First-principles data

According to PET-OMat-S (machine-learned potential), Sc2Ti2BiSb in I4mm has a lowest optical phonon at the zone centre (negative if imaginary) of 80.35 cm⁻¹.
According to DFT-PBEsol, Ba2Cu2Cd2S5 in C2/m (-2% uniaxial strain along [001]) has a lowest optical phonon at the zone centre (negative if imaginary) of 37.34 cm⁻¹.
According to DFT (LDA), MoGeO2 in C2/m has a lowest optical phonon at the zone centre (negative if imaginary) of 80.59 cm⁻¹.
According to DFT-r2SCAN, As2ZrO5 in Cmc21 has a lowest optical phonon at the zone centre (negative if imaginary) of 34.14 cm⁻¹, a mean electronic relative permittivity of 3.955 and a long-wavelength refractive index (mean over directions) of 1.989.